DFT results

Q: What does DFT-HSE06 give for a Si vacancy with added 3 H near the interface of nitrided SiO2 on 4H-SiC(11-20) (2.2 Å into the 4H-SiC from interface 1) (remark: one site in one model; a nearby site is lower; a lower state of another sort isn't counted; not checked against measurements)?
A: The binding energy (positive if bound) relative to 3 separate atoms of interstitial H 6.8 Å into the 4H-SiC (Fermi level at the CBM of 4H-SiC) is 8.08 eV.